Within PBE0-D3(BJ)//ωB97X-D3(BJ), cleavage of the SiI2–F bond in gas-phase SiFI2 (remark: not checked against measurements) is found to have a bond dissociation energy at 0 K of 4.68 eV. Within r2SCAN on r2SCAN+rVV10 geometries, an N atom (in C3H10NSi; bonded to H and Si, and to Ta of the surface) of reacted SiMe3(NHSiMe3) (split into C3H10NSi (on Ta) and C3H9Si (on Ta)) on clean c-TaN(100) with a distorted structure (adsorbed at an areal density of 0.65/nm²) (remark: the thin slab distorts; the surface is metastable, as it has a lower form; other products may be lower) is found to have a Bader charge of N (ground state) of -1.72 e, a Bader charge of N (with the core hole, counting its charge) of -1.45 e and an adsorbate's gain of Bader electrons with the core hole (which overstates the charge transfer) of 0.51. Within harmonic transition-state theory on RPBE//rev-vdW-DF2, the surface reaction CH3CH(CH3)O* → CH3CHCH3* + O* on the Al-terminated γ-TiAl(110) surface is found to have a log10 of the forward rate constant in s⁻¹ (200 °C) of 3.0, a log10 of the forward rate constant in s⁻¹ (300 °C) of 4.9, a log10 of the forward rate constant in s⁻¹ (400 °C) of 6.2 and a log10 of the backward rate constant in s⁻¹ (300 °C, per site at unit coverages) of -2.3. The reaction Hf(MeCp)2Me(OMe) → Hf(MeCp)2(OMe)* + Me* (Hf(MeCp)2Me(OMe) = methoxo(methyl)bis(methylcyclopentadienyl)hafnium) at a full inhibitor layer of acetic acid (bound by AcOH → C2H3O2* + ½ H2; 6.7 per nm²), less one molecule per cell, on clean Cu(111) surface (in-plane cell area 1.48 nm²) was studied in rev-vdW-DF2//r2SCAN+rVV10 (remark: not checked against measurements; a product has no bond to the surface, and might desorb; the inhibitors move aside, over an unknown barrier), where its reaction energy (from the separated reactants to the adsorbed products) equals 0.67 eV. the reaction Al(CH3)2Cl* → Al(CH3)2* + Cl* on Al/Ni-terminated NiAl(110) was studied in harmonic transition-state theory on rev-vdW-DF2 (remark: this method missed its lab check on barriers; the saddle has no imaginary mode on a rigid slab), where its log10 of the forward rate constant in s⁻¹ (200 °C) equals 10.9, its log10 of the forward rate constant in s⁻¹ (300 °C) equals 11.3, its log10 of the forward rate constant in s⁻¹ (400 °C) equals 11.5, its log10 of the backward rate constant in s⁻¹ (300 °C, per site at unit coverages) equals 11.9 and its log10 of the reaction probability per collision from the gas (300 °C) equals 0.0. An O atom (bonded to 3 In and 1 Ga; 3.74 Å from the defect) at interstitial H (charge -1; as a hydroxyl; nearest metals In at 2.3 Å, In at 2.4 Å, In at 2.4 Å, In at 2.8 Å and In at 2.9 Å) in amorphous multicomponent oxide with In, Ga and Zn cations in a mole ratio of 3:1:2 was studied in r²SCAN (remark: such values missed their lab check; a learned potential made the glass; it may ionize in a larger cell; metals trap two of the electrons, and in HSE06 such forms are almost never as stable as charge +1), where its quadrupole coupling C_Q of ¹⁷O equals -2.95 MHz and its field-gradient asymmetry η equals 0.23. An In atom (neighbours O at 2.10, 2.14, 2.20, 2.23 and 2.25 Å; nearest metal In at 3.07 Å; 3.64 Å from the defect) at interstitial H (charge 0; as H on metal; nearest metals Zn at 1.7 Å, Zn at 2.4 Å, In at 2.8 Å, In at 3.1 Å and Zn at 3.2 Å) in amorphous In-Zn-O with In:Zn = 2:1 was studied in HSE06 on r2SCAN geometries (remark: a learned potential made the glass; the structure isn't a minimum in HSE06; this form is never the stable one in HSE06), where its net s spin on the atom (in its PAW sphere) equals -0.001 electrons, its net p spin on the atom (in its PAW sphere) equals 0.000 electrons and its net d spin on the atom (in its PAW sphere) equals 0.000 electrons. Within r2SCAN on r2SCAN+rVV10 geometries, a Hf atom (in C9H24HfN3; bonded to 3 N, and to O of the surface) of the adsorbed product of the step O-H* + Hf(NEtMe)4 → O-Hf(NEtMe)3* + HNEtMe on Si(100)-(2×1):H,OH with one of each on every dimer and all OH along the same edge of the row (adsorbed at an areal density of 0.85/nm²) (remark: the product may have lower forms) is found to have a Bader charge of Hf (ground state) of 2.38 e. Within r2SCAN+rVV10, the band of the bend of NH bonded to two Si (the lower in wavenumber of 2 such; one mode per cell) at the reacting site after the step N-H* + MoF6 → N-MoF5* + HF on β-phase Si3N4 (0001) surface with areal densities of 6.0 NH2/nm² and 6.0 NH/nm² (1.5 nm² per periodic cell) (remark: such values missed their lab check in r2SCAN+rVV10; the product may have lower forms) is found to have a harmonic wavenumber of 743 cm-1. A Na-on-Ga substitution in alpha-gallium nitride (total magnetic moment 1 μB for q = -1 and 0 μB for q = -2) was studied in HSE (remark: such barriers missed their lab check, and real ones can be far lower), where its classical capture barrier from the configuration-coordinate curves (electron capture at charge -1) equals 0.63 eV, its Marcus capture barrier (electron capture at charge -1) equals 0.88 eV and its Marcus capture barrier (hole capture at charge -2) equals 0.21 eV. the gas-phase dissociative electron attachment e⁻ + AlHBr → AlBr⁻ + H was studied in B2GP-PLYP-D3(BJ)//ωB97X-D3(BJ) (remark: not checked against measurements), where its thermochemical threshold energy at 0 K equals 1.25 eV. gaseous AsH2(SiMe3) (name: (trimethylsilyl)arsine) was studied in PBE0-D3(BJ)//ωB97X-D3(BJ) (remark: not checked against measurements), where its vertical ionization energy equals 8.81 eV and its adiabatic ionization energy equals 8.07 eV. A Cu-on-Si substitution in 4H-silicon carbide (at a hexagonal (h) Si lattice site, total spin moment 1 μB in the -2 charge state and 0 μB in the -3 charge state) was studied in HSE06 + one-dimensional multiphonon theory (remark: such values missed their lab check badly, and real capture can be far faster), where its direct multiphonon capture cross-section at 300 K (electron capture at charge -2) equals 1.7e-19 cm², its direct multiphonon capture cross-section at 150 K (electron capture at charge -2) equals 1.5e-20 cm², its direct multiphonon capture cross-section at 450 K (electron capture at charge -2) equals 5.1e-19 cm², its direct multiphonon capture coefficient at 300 K (electron capture at charge -2) equals 3.3e-12 cm³/s and its activation energy of the capture cross-section near 300 K (electron capture at charge -2) equals 0.08 eV. Within PBE0-D3(BJ)//ωB97X-D3(BJ), the gas-phase ligand exchange Nb((CH3)3CN)(N(CH3)2)3 + AlCl3 → Nb((CH3)3CN)(N(CH3)2)2Cl + Al(N(CH3)2)Cl2 (remark: not checked against measurements) is found to have a reaction enthalpy at 298 K of -49.1 kJ/mol. An ordered monolayer of the alcohol C18H38O (R-OH → RO* + H*, R = octadecyl, H* on a surface anion) on bare α-Al2O3(0001) (2.56 molecules per nm², 1 per cell) was studied in optB88-vdW on rev-vdW-DF2 geometries (remark: this kind of calculation missed its lab check; such changes were mostly too negative), where its change in work function on coating (the step in the vacuum level, with no band bending) equals 0.33 eV. dissociative attachment (e + OsF → Os + F⁻, gas phase) was studied in CCSD(T)//ωB97X-D3(BJ) (remark: not checked against measurements; includes a large, rough spin-orbit shift), where its thermochemical threshold energy at 0 K equals 0.90 eV. The initial uptake of bis(ethylcyclopentadienyl)ruthenium after the inhibitor pyridine (100 Pa; a layer with a one-molecule gap in each cell wherever it stays) on bare Mo(110) versus methylated amorphous SiO2 (a model of SiOCH), with 2.8 Si-CH3 and 1.4 OH per nm² (precursor at 10 Pa) was studied in transition-state theory on rev-vdW-DF2//r2SCAN+rVV10 (no better than guessing on published processes) (remark: this method missed its lab check on sticking probabilities; first steps on ideal surfaces, not a film's selectivity; one patch of a glass that a learned potential made; the limits are for a further step that takes 1 s or no time; the slab may have a lower form; this approach missed its lab check on selectivity; uptake on Mo(110) may be too high; uptake on SiOCH may be too high), where its lower limit of log10 of the uptake rate on Mo(110) over that on SiOCH (150 °C) equals 12.6 and its upper limit of log10 of the uptake rate on Mo(110) over that on SiOCH (150 °C) equals 15.6. Within HSE, C on O's site next to N on O's site in HfZrO4 [Pc] (an ordered alloy, in its lowest form at each charge) (remark: the supercell may bias an open shell's anisotropy; not checked against measurements) is found to have a change in formation energy at a hydrostatic volume change of -1.5% (charge 0) of 70 meV, a change in formation energy at a hydrostatic volume change of +1.5% (charge 0) of -72 meV, a change in formation energy at -2% biaxial strain in the (001) plane (charge 0) of 642 meV, a change in formation energy at +2% biaxial strain in the (001) plane (charge 0) of -603 meV, a change in formation energy at -1% strain under uniaxial stress along [100] (charge 0) of 122 meV and a change in formation energy at +1% strain under uniaxial stress along [100] (charge 0) of -122 meV. Within a collision-limit estimate on CCSD(T)//PBE0-D3(BJ), the gas-phase reaction MgCp(NHtBu) → MgCp + NHtBu (remark: not checked against measurements) is found to have a log10 of an upper bound on the high-pressure rate constant in s⁻¹ (200 °C) of -17.5, a log10 of an upper bound on the high-pressure rate constant in s⁻¹ (300 °C) of -11.2 and a log10 of an upper bound on the high-pressure rate constant in s⁻¹ (400 °C) of -6.7. wurtzite GaN co-doped with Zn (12.5% of cation sites) and Zr (12.5% of cation sites) (zero stress, one Ga36Zn6Zr6N48 SQS supercell, best unconstrained minimum-energy path found for switching 48 f.u.) was studied in HSE06 on r2SCAN+rVV10 geometries (remark: not checked against measurements), where its switching barrier equals 83.3 meV per formula unit. wurtzite GaN co-doped with Zn (8.33% of cation sites) and Ta (4.17% of cation sites) (zero stress, single Ga42Zn4Ta2N48 SQS, monodomain state) was studied in r2SCAN+rVV10, where its clamped-ion piezoelectric constant e33 equals -0.91 C/m², its internal-strain part of the piezoelectric constant e33 equals 1.76 C/m² and its clamped-ion elastic constant C33 equals 450 GPa. Within r2SCAN+rVV10, ZrO2 (polar orthorhombic Pca2₁) doped with Sr on 6.25% of the cation sublattice and charge-balanced by vacancies on 3.12% of O sites ((001)-oriented film at 0% biaxial strain, single Zr30Sr2O62 special quasirandom structure) is found to have a volume per cation site of 34.42 Å³, a mean polar displacement of the anions from their fluorite sites of 0.277 Å and a mean in-plane stress (positive if tensile) of 0.0 GPa. Within PBEsol + dilute-defect thermodynamics with r2SCAN vibrations, the Al vacancy in orthorhombic Al6 Re1 [Cmcm] (Wyckoff site with multiplicity 8 and point symmetry m..) (remark: the same calculation in r2SCAN missed its lab check on diffusion in compounds) is found to have a log10 of the equilibrium concentration per lattice site at 400 °C (stoichiometric crystal) of -9.6, a log10 of the equilibrium concentration per lattice site at 400 °C (0.2 at.% excess Al) of -10.7 and a log10 of the equilibrium concentration per lattice site at 400 °C (0.2 at.% excess Re) of -8.3. the wet chemical oxidation of the Si-Si bond of SiH2(OH)-SiH2F (Si cluster model) with aqueous H2O2 (multistep oxidation in 1 M etchant with 3 extra explicit solvent waters) was studied in ωB97M-V/SMD//B3LYP-D4 (remark: this method missed its lab check; in ωB97M-V/SMD it lies below a neighboring minimum, so is no barrier from that side), where its Gibbs energy of the first transition state relative to the separated reactants (Si-O forms and H transfer, 25 °C) equals 31.6 kJ/mol. Within GGA-PBEsol, a F-on-N substitution in rock-salt titanium nitride (remark: not checked against measurements) is found to have a change in formation energy at a hydrostatic volume change of -1.5% of 119 meV, a change in formation energy at a hydrostatic volume change of +1.5% of -123 meV, a change in formation energy at -2% biaxial strain in the (001) plane of 248 meV, a change in formation energy at +2% biaxial strain in the (001) plane of -269 meV, a change in formation energy at -1% strain under uniaxial stress along [100] of 54 meV and a change in formation energy at +1% strain under uniaxial stress along [100] of -54 meV. Within HSE06+rVV10 on r2SCAN+rVV10 geometries, one Bi atom on free-standing graphene with a four-atom hole (one C and its three neighbours) whose 6 rim atoms each carry one H (remark: not checked against measurements) is found to have a barrier to pass through the sheet from where it lands of 1.32 eV and a barrier to pass through the sheet from its deepest site of 1.38 eV. WSi2 (C11b) (211) twin boundary with S on Si sites (substitutional at a Si site 3.4 Å from the GB plane, one solute per 0.85 nm²) was studied in r²SCAN (remark: not checked against measurements), where its segregation energy from a substitutional site in bulk WSi2 (negative if bound) equals -0.29 eV. Within HSE, interstitial O in baddeleyite-type hafnium oxide (most stable configuration of each charge state) (remark: not checked against measurements) is found to have a relaxation volume (charge 0) of 3.2 Å³, a slope of the formation energy with tensile biaxial strain in the (001) plane (charge 0) of -38 meV/% and a slope of the formation energy with tensile strain under uniaxial stress along [100] (charge 0) of -2 meV/%. the Ni + F dissociation channel of the isolated NiF molecule was studied in r2SCAN-D4//ωB97X-D3(BJ) (remark: not checked against measurements; an electronic state is unsure), where its bond dissociation energy at 0 K equals 4.38 eV. Within r²SCAN, hexagonal molybdenum phosphide [P-6m2] is found to have a formation energy of -0.70 eV per atom. An O atom (bonded to 2 In, 1 Ga and 1 Zn; 2.93 Å from the defect) at an O vacancy holding one H (charge -1; as H on metal; the missing O was bonded to 2 In and 1 Zn; nearest metals In at 1.4 Å, In at 2.4 Å, Zn at 2.6 Å, Ga at 3.1 Å and In at 3.7 Å) in low-density a-InGaZnO4 model with ρ = 4.75 g·cm⁻³ was studied in r²SCAN (remark: not checked against measurements; a learned potential made the glass; metals trap two of the electrons, and in HSE06 such forms are almost never as stable as charge +1; without the cell's charged background, about 0.2 eV higher per unit of positive charge; with the core hole its sign may differ), where its initial-state O 1s binding-energy shift (relative to its element's mean in the defect-free film) equals -0.18 eV and its initial-state O 1s binding-energy shift (relative to the same atom without the defect) equals -0.21 eV. gaseous PHBr (name: bromohydridophosphorus) was studied in ωB97M-V//ωB97X-D3(BJ), where its change in the cation's energy on relaxing from the neutral's geometry equals -0.14 eV and its change in the anion's energy on relaxing from the neutral's geometry equals -0.13 eV.